Calculations on trigonal Pb3Mg3SSe5 (No. 156) with DFT-r2SCAN yield a heat of formation of -1.0 eV atom⁻¹. With mBEEF, we obtain for trigonal TiPd2O6 (No. 162) a heat of formation of -1.4 eV atom⁻¹. With DFT-PBEsol, we obtain for hexagonal Sc6GaAl (No. 187) a heat of formation of -0.3 eV atom⁻¹. With DFT-r2SCAN, we obtain for orthorhombic HfTe3Se (No. 40) a heat of formation of -0.6 eV atom⁻¹. Calculations on hexagonal PdNi5 (No. 189) with SevenNet-0 (machine-learned potential) yield a heat of formation of 0.0 eV atom⁻¹. Calculations on HNiO2 (Pmn21) with rev-vdW-DF2 yield a heat of formation of -1.0 eV atom⁻¹. As measured, HNiO2 (phase not stated) has a formation enthalpy of -391.2 kJ/mol (298 K). Calculations on tetragonal Mo4Al (No. 87) with PET-OMat-S (machine-learned potential) yield a heat of formation of -0.1 eV atom⁻¹. With DFT-PBEsol, we obtain for orthorhombic MnFe6Ga6 (No. 71) a heat of formation of -0.2 eV atom⁻¹. Calculations on orthorhombic Zr3TiTa2Ge4 (No. 38) with DFT-HSE06 yield a heat of formation of -0.8 eV atom⁻¹. With DFT-r2SCAN, we obtain for MgBe2Zn2S5 (R3m) a heat of formation of -1.1 eV atom⁻¹. Calculations on CaTiN2 (I-42d) with MACE-MPA-0 (machine-learned potential) yield a heat of formation of -1.4 eV atom⁻¹. With SevenNet-l3i5 (machine-learned potential), we obtain for cubic HfZrCo4 (No. 216) a heat of formation of -0.4 eV atom⁻¹.